* uncharged aqueous species [Hf(NO2)(OH)3(H2O)3], capped octahedral, singlet, ligand bound by 1 O; ligand, in any protonation state: nitrite: B3LYP-D4/C-PCM with 12 explicit outer waters Hf–O(ligand) distance (mean) 2.366 Å, mean Hf–O(hydroxo) distance 2.060 Å, average Hf–O distance to the coordinated water molecules 2.293 Å, no. of H-bonds donated to outer H₂O 7, total number of HBs accepted from the outer solvating waters 7
* surface reaction cyclo[CCHCHCHCH](ads) → cyclo[CCCHCHCH](ads) + H(ads) on Mo(110): RPBE//rev-vdW-DF2 (remark: not checked against measurements) reaction energy with each species adsorbed separately -0.50 eV
* AlEt3 adsorbed on Si(100)-(2×1), with one Cl on each dimer atom, coverage 0.85 per nm², reacted: split into AlC4H10Cl (with Cl from the surface, unbound) and C2H5 (on Si), 1 Al-C bond opened: rev-vdW-DF2//r²SCAN+rVV10 (remark: not checked against measurements; counts from the monomer, though the vapour can be largely dimers; other products may be lower) E_ads for reactive adsorption from the gas phase (negative if exothermic) -1.59 eV
* fluorine-on-oxygen substitutional defect in In2O3 (amorphous), O site, host d(O–In) = 2.06, 2.13, 2.21, 2.44 Å, EF = E_CBM, μ = ½E(F2) and ½E(O2): DFT-HSE06 (remark: a learned potential made the glass; not checked against measurements; one site in one model; the ion has left its site, so it's more like an interstitial near a neutral vacancy; includes a lasting rearrangement of the glass) E_f (q = -1) 1.43 eV
* hydroxylated monoclinic ZrO2(-111) with 4.5×10¹⁴ cm⁻² bridging OH groups, reaction O-Zr(C5H5)(NMe2)2* + O → O-Zr(C5H5)(NMe2)(NMeCH2)* + OH (hydrogen abstraction by a radical; following O-H* + ZrCp(NMe2)3 → O-Zr(C5H5)(NMe2)2* + HNMe2; the grafted Zr is bonded to two O of the surface), lateral cell area of 1.33 nm²: RPBE//r²SCAN+rVV10 (remark: not checked against measurements) ΔE_rxn from the separated reactants to the separated products -1.11 eV
* the reaction TiCpCl3* + AlH2* → TiCpCl2* + AlH2Cl* on Al-terminated γ-TiAl(110): harmonic transition-state theory on rev-vdW-DF2 (remark: this method missed its lab check on barriers; a bond is so stretched that an adsorbate may be little more than its pieces) log10 of the reverse reaction rate per site in s⁻¹ at unit coverages and 300 °C -0.3
* RhSi [Pnma, No. 62], isolated [010] wire in vacuum, 1.06 nm in diameter,, longitudinal transport at 300 K, one 20-atom Rh10Si10 unit per period, from projections onto atom-centered spheres: DFT-r2SCAN (remark: partly reconstructed from the ideal cut; another spin state competes) ballistic conductance projected onto the under-coordinated atoms, normalised to the total 77.0 %
* amorphous In-Ga-Zn-O (In:Ga:Zn = 4:1:1), In atom (bonded to 5 O; 3.78 Å from the defect) at an O vacancy holding one H (charge +1; as H on metal; the missing O was bonded to 3 In and 1 Ga; nearest metals In at 2.2 Å, In at 2.3 Å, Zn at 2.8 Å, In at 2.8 Å and Ga at 3.3 Å): DFT-r2SCAN (remark: not checked against measurements; a learned potential made the glass; without the cell's charged background, about 0.2 eV higher per unit of positive charge; with the core hole its sign may differ) In 1s XPS binding energy shift (initial-state approximation) referenced to the mean of all In sites in the defect-free film 0.12 eV, In 1s binding energy shift in the initial-state approximation, relative to the same atom without the defect 0.01 eV
* a-InGaZnO4, O atom (bonded to 3 Ga; to 1 In and 2 Ga without the defect; 3.24 Å from the defect) at interstitial H (charge -1; as a hydroxyl; nearest metals In at 2.6 Å, Zn at 2.6 Å, Ga at 2.7 Å, Ga at 2.8 Å and In at 3.0 Å): DFT-r2SCAN (remark: not checked against measurements; a learned potential made the glass; metals trap two of the electrons, and in HSE06 such forms are almost never as stable as charge +1; includes a lasting rearrangement of the glass; without the cell's charged background, about 0.2 eV higher per unit of positive charge; with the core hole its sign may differ) O 1s XPS binding energy shift (initial-state approximation) referenced to the mean of all O sites in the defect-free film -0.14 eV, O 1s binding energy shift in the initial-state approximation, relative to the same atom without the defect 0.01 eV
* hydroxylated α-cristobalite SiO2(101) with 4.9 single silanols per nm², reaction Ge-O-H* + HfCl4 → Ge-O-HfCl3* + HCl (next cycle's ligand exchange; following O-H* + GeCl4 → O-GeCl3* + HCl and then O-GeCl3* + H2O → O-GeCl2(OH)* + HCl and then O-GeCl2(OH)* + H2O → O-GeCl(OH)2* + HCl and then O-GeCl(OH)2* + H2O → O-Ge(OH)3* + HCl; the grafted Ge is bonded to one O of the surface), lateral cell area of 1.63 nm²: r²SCAN+rVV10 (remark: not checked against measurements) pre-reaction adsorption energy, negative when bound -1.49 eV, ΔE_rxn from the separated reactants to the separated products -0.27 eV, reaction energy for the lowest-energy site found, between separated reactants and separated products -0.59 eV, energy of reaction from isolated reactants to adsorbed products, before any product desorbs -0.79 eV, desorption energy of the volatile product 0.52 eV
* gaseous CuO, N2 bath gas at 100 Pa, reactant at 10 Pa: unimolecular rate theory on ωB97M-V//PBE0-D3(BJ) (remark: this method missed its lab check on main-group rates) log10(k_max / s⁻¹) for total one-step unimolecular decomposition at 100 °C, with k_max an upper bound -32.3, log10(k_max / s⁻¹) for total one-step unimolecular decomposition at 200 °C, with k_max an upper bound -24.0, log10(k_max / s⁻¹) for total one-step unimolecular decomposition at 300 °C, with k_max an upper bound -18.7, log10(k_max / s⁻¹) for total one-step unimolecular decomposition at 400 °C, with k_max an upper bound -14.9
* Br/Al(110) with 17.8 Br atoms nm⁻² adsorbed on the originally clean surface, removal of one surface atom as AlBr(g), A = 0.90 nm² per surface cell: r²SCAN+rVV10 (remark: not checked against measurements; a rebuilt layer, which a real surface needn't reach; an upper bound) ΔE_removal at the most favorable site found, with any ligands drawn from the surface 0.72 eV
* an extra Ag atom in hydrogenated amorphous silicon, with 10% H, Fermi level at mid-gap: DFT-r2SCAN (remark: not checked against measurements; a learned potential made the glass; no lower charge was tried) most stable charge state -1 e
* 2H-phase MoTe2 (P63/mmc) with 12.5% substitution of Ta for Mo (dopant density 1.6×10²¹ cm⁻³), ordered uncharged dopants in a bulk layered crystal, r2SCAN+rVV10-optimized lattice of the undoped material, spin-orbit effects ignored: TASK on r²SCAN+rVV10 geometries (remark: not checked against measurements; the band is ill-defined at some k-points; the mass is rough, as the band is strongly mixed) relative band velocity at EF (doped/undoped, with the dopant-array band-folding correction) 0.95
* a-HfO2 surface, F surface density 6.7 nm⁻², reaction Hf(C2H5)3* + F* + Zn(C2H5)2(g) → Hf(C2H5)4* + ZnF(C2H5)(g) at a top Hf atom (originally bonded to 5 F and 1 O), A = 1.19 nm² per surface cell: RPBE//r²SCAN+rVV10 (remark: not checked against measurements; a state may be metastable; one patch of a glass that a learned potential made; the surface is metastable, as it has a lower form) ΔE of ligand uptake 2.56 eV
* amorphous Si3N4, surface groups: 4.3 NH2/nm² + 4.3 NH/nm², reaction Si(nBu)(OH)3 → C4H11O3Si* + H* (by O-H scission, opening one of the surface's Si-N bonds; Si(nBu)(OH)3 = butyltrihydroxysilane), cell footprint 1.16 nm², gas pressure set to 10 Pa: transition-state theory on HSE06-D3(BJ)//r²SCAN+rVV10 (remark: r2SCAN+rVV10 missed its lab check on sticking probabilities; crowded by its periodic images; its edge-sharing tetrahedra may be unusually reactive; one patch of a glass that a learned potential made; the product can fall back, so it assumes a further step that takes 1 s; the slab has a lower form) log10 of the net rate per site in s⁻¹ at 150 °C, ignoring competing reactions 0.0, log10 of the net rate per site in s⁻¹ at 250 °C, ignoring competing reactions 0.4, log10 of the net rate per site in s⁻¹ at 350 °C, ignoring competing reactions -1.1, log10 of the net rate per site in s⁻¹ at 450 °C, ignoring competing reactions -3.3
* wurtzite Ga0.75Sc0.25N containing 4.17 at.% gadolinium relative to total cations, σ = 0, monodomain, single SQS configuration, Ga34Sc12Gd2N48: r²SCAN+rVV10 (remark: not checked against measurements) elastic stiffness constant C11 285 GPa, elastic stiffness constant C12 141 GPa, elastic stiffness constant C13 121 GPa, elastic stiffness constant C33 248 GPa, elastic stiffness constant C44 76 GPa
* CoSi2 [Fm-3m], Al migration by the interstitial mechanism: DFT-r2SCAN Bader charge of Al in the lowest-energy configuration 2.38 e, local magnetic moment on Al in the most stable configuration 0.0 Bohr magnetons, ΔV_rel (ground state) 9.0 Å3, d_min(Al-Si) in the lowest-energy configuration 2.47 Å, d_min(Al-Co) in the lowest-energy configuration 2.58 Å
* gaseous ZrHF⁻, doublet, anion of: fluorohydridozirconium: ωB97X-D3(BJ) distance between Zr and H 1.928 Å, distance between Zr and F 1.950 Å, F–Zr–H angle 127 °
* one Pt atom on free-standing monolayer h-BN with a single B vacancy, at 2% biaxial tension, where it lands, in a periodic sheet of 71 atoms: HSE06+rVV10 on r²SCAN+rVV10 geometries highest occupied level relative to vacuum on the atom side -5.02 eV, energy of the lowest unoccupied state referenced to the atom-side vacuum level -3.47 eV
* first transition state in the aqueous cleavage of the Ge-N bond of Ge(OH)3-NH2 (a cluster model of the oxidised surface of a nitride of Ge) by H3PO4, 3 further explicit waters, etchant at 1 mol/L, associative path; at this point: Ge-O forms: ωB97M-V/SMD//B3LYP-D4 WBI of the Ge–N bond to the leaving group 0.60, intrinsic atomic orbital partial charge on the central germanium atom 1.75 e, leaving-nitrogen IAO charge -0.74 e, WBI of the forming Ge–O bond 0.06
* HCO on the Al-terminated (110) surface of Al3Ti: optB88-vdW//rev-vdW-DF2 (remark: the same calculation in rev-vdW-DF2 missed its lab check) E_f [CH4(g)/H2O(g)/H2(g) reference] 1.23 eV
* IrO2 [P4_2/mnm, No. 136], interstitial F (F_{i}), most stable position, F coordination: 2 Ir + 6 O, F source: F2(g): r²SCAN+rVV10 on rescaled r²SCAN geometries (remark: not checked against measurements) heat of solution without zero-point correction 1.69 eV, zero-point-corrected dissolution energy (zero-point term from r²SCAN) 1.73 eV
* zb-AlN:Ca,Hf with Ca on 16.7% and Hf on 16.7% of cation sites, fully relaxed, single Al32Ca8Hf8N48 SQS: HSE06 on r²SCAN+rVV10 geometries (remark: not checked against measurements) valence band offset relative to the wurtzite phase (anion-aligned) -0.28 eV, lowest unoccupied level relative to that of the wurtzite phase, aligned at the anions -0.30 eV